First-principles data

We ran r2SCAN+U on Zn2CrTa2O8 (P-1) and found that its net magnetic moment μ is 0.0 μB per atom.
We ran Boltzmann equation in the hybrid HSE06 on delafossite LaCuO2 (R-3m) (temperature: 300) and found that its direction-averaged lattice thermal conductivity κ_lat at 300 K from the HSE06 phonon BTE is 18.19 W m-1 K-1, its smallest principal value of the lattice thermal conductivity tensor at 300 K (HSE06) is 14.56 W m-1 K-1, its lattice thermal conductivity anisotropy κ_max/κ_min at 300 K (HSE06) is 1.7, its HSE06 average phonon linewidth-to-frequency ratio at 300 K is 2.6 % and its κC/(κP + κC) at 300 K (phonon BTE, HSE06) is 0.89 %.
We ran AMSET, without screening, in r2SCAN with spin-orbit coupling on Ag3TaSe4 (P-43m, no. 215) (temperature: 900, carriers: electrons, doping: 19) and found that its electron mobility at 900 K (AMSET) is 4 cm²/(V s), its thermoelectric power from AMSET for 10¹⁹ electrons/cm³ at 900 K is -543 μV K⁻¹ and its (S²σ)_max (n-type, T = 900 K, AMSET) is 7.1 μW/(cm K²).
When the (001) surface of HgCdTe2 (P-4m2) is calculated with r2SCAN+rVV10 (remark: may be polar), the E_surf is 1.1 J/m².
We ran r2SCAN+rVV10 on PbSb2Te (R3m, no. 160) and found that its ρ is 7.30 g/cc, its decomposition energy (negative if stable) is 76 meV/atom and its cohesive energy per atom is 2.97 eV atom⁻¹.
When the (320) surface plane of Bi2Cu3PdO7 (P2/m, no. 10) is calculated with r2SCAN meta-GGA, the ionisation energy is 4.8 eV.
When V3PtN (Pm-3m, no. 221) is calculated with r2SCAN, for the best-conducting or the mean polarisation (remark: above a zero of ε1 at 0.17 eV that is too damped to count), the lowest plasmon energy ħω_p (highest-conductivity or averaged polarization) is 11.65 eV.
When the (310) surface plane of Ca2GaAlO5 (Ima2, no. 46) is calculated with r2SCAN meta-GGA (remark: may be polar), the E_surf is 1.5 J/m².